DFT results

When a (101)-oriented surface of PdRh4Ta5 [P4/mmm] (t_film = 11.2 Å) is calculated with HSE06, the density of states within about 0.2 eV of the Fermi level is 0.611 states/eV per atom.